Computed values

DFT-r2SCAN predicts that diamond (Fd-3m) with Ge on 0.781% of the C sites (1.4×10²¹ cm⁻³) (periodic array of neutral dopants, at the undoped r2SCAN lattice) (remark: not checked against measurements) has a theoretical strain-induced band-gap shift (dopant lattice strain only) of -0.036 eV.

DFT-r2SCAN predicts that c-BN:Si (F-43m) with Si_N on 6.25% of N sites, 5.3×10²¹ cm⁻³ (periodic array of neutral dopants, at the undoped r2SCAN lattice, site symmetry -43m) (remark: not checked against measurements; another form is close in energy, and other methods may prefer it) has a theoretical strain-induced band-gap shift (dopant lattice strain only) of -0.086 eV.